First-principles data

According to rev-vdW-DF2, atomic C adsorbed on Al/Co-terminated CoAl(110) precovered with 6.6 AlCl per nm² (0.91 nm² cell) has a shortest C–Co bond length between adsorbate and surface of 1.73 Å and a shortest C–Al bond length between adsorbate and surface of 2.05 Å.